We ran r2SCAN+D3(BJ) on InHO (space group P-1, no. 2) and found that its shear modulus (Hill average) is 15.00 GPa, its Young's modulus (Hill average) is 39.23 GPa and its Poisson's ratio (Hill average) is 0.307.
When InAlPSb (space group P-4m2, no. 115) (on the lattice of InGaPSb) is calculated with PET-MAD-S 1.6 (machine-learned potential), the shear modulus (Hill average) is 28.89 GPa, the Young's modulus (Hill average) is 74.48 GPa, the elastic constant C11 is 102.0 GPa, the elastic constant C12 is 28.34 GPa, the elastic constant C13 is 45.67 GPa and the elastic constant C33 is 86.05 GPa.
When Cd5MgS5Te (space group P3m1, no. 156) is calculated with MACE-MPA-0 (machine-learned potential), the shear modulus (Hill average) is 13.51 GPa, the Young's modulus (Hill average) is 36.90 GPa, the elastic constant C11 is 62.84 GPa, the elastic constant C12 is 38.89 GPa, the elastic constant C13 is 32.75 GPa and the elastic constant C33 is 76.49 GPa.
When YInF6 (space group R-3, no. 148) is calculated with PET-MAD-S 1.6 (machine-learned potential), the shear modulus (Hill average) is 16.11 GPa, the Young's modulus (Hill average) is 32.99 GPa, the elastic constant C11 is 30.10 GPa, the elastic constant C12 is -12.50 GPa, the elastic constant C13 is 13.17 GPa and the elastic constant C33 is 46.72 GPa.
We ran PET-OMat-S (machine-learned potential) on Ta3TiMn8Ga4 (space group Pm-3m, no. 221) and found that its shear modulus (Hill average) is 103.2 GPa, its Young's modulus (Hill average) is 261.4 GPa, its elastic constant C11 is 287.4 GPa, its elastic constant C12 is 135.3 GPa, its elastic constant C44 is 126.7 GPa and its Poisson's ratio (Hill average) is 0.266.
We ran PET-OMAD-S (machine-learned potential) on Cu2Ge3 (space group P63/mmc, no. 194) and found that its shear modulus (Hill average) is 30.58 GPa, its Young's modulus (Hill average) is 83.23 GPa, its elastic constant C11 is 140.2 GPa, its elastic constant C12 is 89.86 GPa, its elastic constant C13 is 62.89 GPa and its elastic constant C33 is 186.0 GPa.
We ran PET-OMat-S (machine-learned potential) on VNi4S4 (space group I-42m, no. 121) and found that its shear modulus (Hill average) is 45.17 GPa, its Young's modulus (Hill average) is 119.4 GPa, its elastic constant C11 is 171.5 GPa, its elastic constant C12 is 78.36 GPa, its elastic constant C13 is 86.96 GPa and its elastic constant C33 is 156.3 GPa.
When Ru6Ag6CuNi3 (space group Fmm2, no. 42) is calculated with SevenNet-l3i5 (machine-learned potential), the shear modulus (Hill average) is 27.60 GPa, the Young's modulus (Hill average) is 78.34 GPa, the Poisson's ratio (Hill average) is 0.419, the longitudinal speed of sound in a polycrystal is 4.339 km/s, the transverse speed of sound in a polycrystal is 1.619 km/s and the elastic Debye temperature is 223.2 K.
We ran rVV10 on C10H12N4O5Te (space group P1, no. 1) and found that its shear modulus (Hill average) is 8.42 GPa, its Young's modulus (Hill average) is 22.58 GPa and its Poisson's ratio (Hill average) is 0.340.
When BaCu2BiSb (space group Pmmn, no. 59) is calculated with PET-OMat-S (machine-learned potential), the shear modulus (Hill average) is 25.59 GPa, the Young's modulus (Hill average) is 66.03 GPa, the Poisson's ratio (Hill average) is 0.290, the longitudinal speed of sound in a polycrystal is 3.316 km/s, the transverse speed of sound in a polycrystal is 1.802 km/s and the elastic Debye temperature is 204.5 K.
We ran PET-MAD-S 1.6 (machine-learned potential) on TaPt6Sn (space group P4/mmm, no. 123) and found that its shear modulus (Hill average) is 68.04 GPa, its Young's modulus (Hill average) is 181.3 GPa, its elastic constant C11 is 273.4 GPa, its elastic constant C12 is 140.7 GPa, its elastic constant C13 is 134.4 GPa and its elastic constant C33 is 256.5 GPa.
When Cu3I2ClBr6 (space group C2/m, no. 12) is calculated with PBEsol, the shear modulus (Hill average) is 9.38 GPa, the Young's modulus (Hill average) is 25.24 GPa, the Poisson's ratio (Hill average) is 0.346, the longitudinal speed of sound in a polycrystal is 2.796 km/s, the transverse speed of sound in a polycrystal is 1.358 km/s and the elastic Debye temperature is 153.2 K.